[HSE06-D3(BJ) on r2SCAN+rVV10 geometries] a bilayer of α-In2Se3-type In2S3 (fourfold side up) on α-In2Se3-type In2S3 (fourfold side down) midway between AbBcA BaCcB and AbBcA CbAaC stacking, at -4% biaxial strain, sites lettered from the bottom, anions in capitals (remark: not checked against measurements; a layer's own planes slip at some shifts, so it may keep its form only by symmetry; sensitive to the layer spacing, which this method didn't relax): relative energy ΔE (reference: AbBcA BaCcB stacking) = 24.18 meV per unit cell